Calculated properties

In6AsSb5 in Cm
functional: GGA-PBE
remark: doubtful: it includes the strain energy of another functional's geometry
heat of formation: -0.14 eV/atom

Al₂B₂N₃P in Pmm2, no. 25
functional: rSCAN
remark: doubtful: it includes the strain energy of another functional's geometry
heat of formation: -0.30 eV/atom

BaSnO₂ in P4/nmm, no. 129
functional: DFT-LDA
remark: doubtful: it includes the strain energy of another functional's geometry
heat of formation: -1.91 eV/atom

PbZn3Se2Te2 in R3m
functional: PET-OMat-S (machine-learned potential)
heat of formation: -0.34 eV/atom

LiZn in P4₂/mmc, no. 131
functional: MACE-MPA-0 (machine-learned potential)
heat of formation: -0.18 eV/atom

ordered Ta₀.₅Nb₀.₅SbO₅ in Pm, no. 6
functional: GGA-PBEsol
heat of formation: -2.01 eV/atom

Sr₂HfSnO₆ in P4/m, no. 83
functional: GGA-PBE
heat of formation: -2.76 eV/atom

GaIn2BN4 in Cm
functional: PET-OMat-S (machine-learned potential)
heat of formation: 0.00 eV/atom

Mg₃Cd₄SeTe₆ in Cm, no. 8
functional: GGA-PBEsol
heat of formation: -0.60 eV/atom

Ba₂CrAlO₅ in Imma, no. 74
functional: PBE+U
heat of formation: -3.00 eV/atom

AgCu₂Co in P6̄m2, no. 187
functional: r²SCAN
remark: doubtful: it includes the strain energy of another functional's geometry
heat of formation: 0.21 eV/atom

ReMn2Si in Fm-3m
functional: PET-OMat-S (machine-learned potential)
heat of formation: -0.17 eV/atom

Pb2SnNb3O9 in P-3m1
functional: MACE-MPA-0 (machine-learned potential)
heat of formation: -2.04 eV/atom

La₄MnOS₆ in P6₃mc, no. 186
functional: DFT-LDA
remark: not the ground state; doubtful: it includes the strain energy of another functional's geometry
heat of formation: -2.25 eV/atom

HfScN₂ in P4/nmm, no. 129
functional: GGA-PBEsol
remark: doubtful: it includes the strain energy of another functional's geometry
heat of formation: -2.09 eV/atom

In₃Ga₄As₃Sb₄ in R3m, no. 160
functional: MACE-MPA-0+D3(BJ) (machine-learned potential)
heat of formation: -0.13 eV/atom

Bi₆TeSe₅ in P3m1, no. 156
functional: PBE+D3
heat of formation: -0.27 eV/atom

RuIrCo in P3m1, no. 156
functional: GGA-PBEsol
heat of formation: 0.09 eV/atom

Ir₃Cu₅ in Cmm2, no. 35
functional: PET-OMat-S (machine-learned potential)
heat of formation: 0.10 eV/atom

Fe₆AlBiN₂ in Fm3̄m, no. 225
functional: PET-OMat-S (machine-learned potential)
heat of formation: 0.02 eV/atom

LiRhSc₂ in Fm3̄m, no. 225
functional: GGA-PBEsol
heat of formation: -0.53 eV/atom

Ti₃NO₃ in R3̄m, no. 166
functional: GGA-PBEsol
heat of formation: -2.54 eV/atom

HfRuN2 in P-3m1
functional: PET-OMat-S (machine-learned potential)
heat of formation: -0.49 eV/atom

MoSTe in Pm
functional: r²SCAN
remark: doubtful: it includes the strain energy of another functional's geometry
heat of formation: -0.59 eV/atom